First-principles data

C7H10BrNO4S (space group P-1, triclinic) by r2SCAN+rVV10 → mean atoms-in-molecules (AIM) charge on C 0.03 e, mean atoms-in-molecules (AIM) charge on H 0.26 e, mean atoms-in-molecules (AIM) charge on O -1.39 e, mean atoms-in-molecules (AIM) charge on N -1.21 e, mean atoms-in-molecules (AIM) charge on S 4.05 e, mean atoms-in-molecules (AIM) charge on Br -0.09 e
Ru2AlGe (space group Fm-3m) by r2SCAN → average atomic basin volume of ruthenium from Bader analysis 18.1 Å³, average atomic basin volume of aluminum from Bader analysis 4.8 Å³, average atomic basin volume of germanium from Bader analysis 12.2 Å³
SrNi2Si2 (space group Fddd, orthorhombic) by r2SCAN → abs(C_Q) for Ni 3.02 MHz, maximum nickel nuclear quadrupole resonance (NQR) frequency 1.52 MHz, EFG tensor eigenvalue V_zz for Si 5.31 ×10²¹ V/m², EFG asymmetry (Si) 0.38
AgAu2Cd4 (space group R-3m, rhombohedral) by r2SCAN → average atomic basin volume of silver from Bader analysis 18.1 Å³, average atomic basin volume of gold from Bader analysis 23.8 Å³, average atomic basin volume of cadmium from Bader analysis 19.3 Å³
K3MnO4 (space group I-42m, tetragonal) by r2SCAN with spin–orbit coupling → m_orb(Mn) for M ∥ c -0.022 μ_B, Mn orbital magnetic moment (spin quantization axis along a) -0.022 μ_B
Ca3Cu4Ge4 (space group Immm, orthorhombic) by r2SCAN → mean atoms-in-molecules (AIM) charge on Ca 1.36 e, mean atoms-in-molecules (AIM) charge on Cu -0.20 e, mean atoms-in-molecules (AIM) charge on Ge -0.82 e
Sc2Zn16Al (space group R3m) by r2SCAN → mean atoms-in-molecules (AIM) charge on Sc 1.52 e, mean atoms-in-molecules (AIM) charge on Zn -0.23 e, mean atoms-in-molecules (AIM) charge on Al 0.57 e
Li2PbSnBr6 (space group R3, rhombohedral) by r2SCAN+rVV10 → Br 4p orbital occupancy per atom 5.5, bromine 4p band centre (filled states only, valence band top at zero) -1.96 eV